Relaxed structures from a DFT study of these cases:
- cleavage on the (100) plane of FeAl (Pm-3m)
- the (100) surface of FeAl (Pm-3m); cut between atomic planes 1.42 Å apart, with Fe outermost on one side and Al on the other

They can include metastable forms, forms that only their symmetry keeps from distorting, and reference structures, such as a clean host or a free molecule. Many lattices were held, and may come from another functional. Learned potentials proposed many of the starting structures, and made any amorphous part.

A slab (12 Al and 12 Fe atoms), relaxed in r2SCAN with the first 8 atoms held:
24
Lattice="2.8399 0 0 0 5.6798 0 0 0 28.1" pbc="T T F"
Al 1.42 1.42 11.93
Al 1.42 4.26 11.93
Fe 0 0 13.35
Fe 0 2.84 13.35
Al 1.42 1.42 14.77
Al 1.42 4.26 14.77
Fe 0 0 16.19
Fe 0 2.84 16.19
Al 1.42 1.42 6.408
Al 1.42 4.26 6.409
Fe 0 0.001 7.62
Fe 0 2.84 7.62
Al 1.42 1.42 9.091
Al 1.42 4.26 9.091
Fe 0 0 10.514
Fe 0 2.84 10.514
Al 1.42 1.42 17.584
Al 1.42 4.26 17.604
Fe 0 0.063 19.035
Fe 0 2.778 19.035
Al 1.42 4.26 20.25
Al 1.42 1.42 20.587
Fe 0 3.175 21.839
Fe 0 5.345 21.839
